First-principles data

PBEsol run on Si7C2Ge5 (space group C2) finished: VRH shear modulus G = 74.24 GPa, polycrystalline Young's modulus (Hill) = 180.6 GPa, ν (Hill average) = 0.216, Vickers hardness HV from an empirical formula = 11.21 GPa
HSE06 run on CoNi2InSb (space group No. 187), (11-20)-oriented surface, thickness t = 6.2 Å finished: computed Eg = 0.0 eV
r²SCANh run on In8As5Sb3 (space group No. 6), gallium replacing indium (site 8 of 8), 1 in every 16 substituted finished: computed energy gap between occupied and unoccupied states = 0.000 eV
PBEsol run on NbAg3 (space group No. 225) finished: bulk modulus B = 151 GPa
PBEsol run on Ti2MnFePt2Al2 (space group P-4m2), Ru substituting for Fe, 1 in 4 finished: a = 4.245 Å, unit-cell parameter c = 6.013 Å, average of the 8 shortest interatomic distances from the doping site = 2.630 Å, relative change in volume per atom = 0.750 %
HSE06 run on CoAl5 (space group No. 140) finished: density of states N(E) averaged over approximately EF ± 0.4 eV = 0.233 states/eV per atom
TPSSh run on MgAl2O4 spinel (space group Fd-3m), Mn substituting for Al, 1 in 16 finished: computed width of the largest electronic gap close to EF = 2.119 eV, computed energy gap between occupied and unoccupied states = 1.923 eV, net spin magnetic moment per cell = 4 μ_B, maximum local spin moment = 3.696 μ_B
r2SCAN run on tetragonal calcium disilicide, hafnium replacing calcium, 1 in every 10 substituted finished: a = 4.246 Å, unit-cell parameter c = 13.35 Å, average of the 12 shortest interatomic distances from the doping site = 3.085 Å, relative change in volume per atom = -2.021 %
HSE06 run on WAl5 (space group P6322), Pt substituting for Al (site 3 of 3), 1 in 30 finished: substitutional energy = -1.5 eV
r²SCAN+SOC run on Cs2PbF2Cl2 (space group No. 139) finished: CBM effective mass = 0.68 mₑ
r2SCAN run on CrB-type scandium monosilicide, (100)-oriented surface, thickness t = 4.0 Å finished: mean nearest-neighbour distance = 2.547 Å, slab thickness between the outermost nuclei = 1.957 Å, minimum nearest-neighbour distance = 2.380 Å
r2SCAN run on V3C2 (space group R-3c), neutral H interstitial, 40-atom cell finished: density of states N(E) averaged over approximately EF ± 0.4 eV = 0.537 states/eV per atom
HSE06 run on LaAgZn2 (space group No. 225), (110)-oriented surface, thickness t = 7.2 Å finished: work function φ = 3.3 eV
r²SCAN+SOC run on ZrNbW2N4 (space group No. 187), neutral nitrogen vacancy (next to 3 W and 3 Zr), 32-atom simulation cell finished: density of states N(E) averaged over approximately EF ± 0.4 eV = 0.318 states/eV per atom
PET-OMAD-S (machine-learned potential) run on YIrZn (space group P31m), Cu substituting for Zn, 1 in 9 finished: substitutional energy = 0.6 eV
r²SCAN+rVV10 run on Mg5ZnIn2 (space group No. 12), neutral zinc antisite on the indium site, 32-atom simulation cell finished: density of states N(E) averaged over approximately EF ± 0.4 eV = 0.359 states/eV per atom
HSE06 run on K2LiScCl6 (space group No. 87), (100)-oriented surface, thickness t = 3.4 Å finished: electron affinity (EA) = 3.6 eV
LDA run on Hf5CoZn4 (space group P4/mmm), (110) surface, 4.6 Å film finished: work function φ = 3.8 eV
PBEsol run on Zn2SnSiN4 (space group No. 31) finished: V/N = 12 A^3/atom
PBEsol+DMFT run on HfFeIr2Co2Ga2 (space group No. 115) finished: maximum PM-phase persistent d-shell moment = 2.515 μ_B, highest instantaneous on-site magnetic moment of the d electrons = 2.741 μ_B
SCAN+rVV10 run on Pt7Ni2, (11-20) film, about 7 Å thick ({211} on the underlying cubic axes) finished: magnetic moment = 0.5 μB per atom
r²SCAN+rVV10 run on YbRu2Si2 (space group I4/mmm), (100) surface, 8.3 Å film (remark: doubtful: it includes the strain energy of another functional's geometry) finished: specific surface energy = 2.4 J/m²
r2SCAN run on Ti2Pd2Ag (space group No. 127), (100)-oriented surface, thickness t = 7.4 Å finished: density of states N(E) averaged over approximately EF ± 0.2 eV = 1.229 states/eV per atom
HSEsol run on cadmium tin phosphide chalcopyrite finished: computed Eg = 1.2 eV [measured: band gap 1.17 eV (chalcopyrite, 298 K, direct)]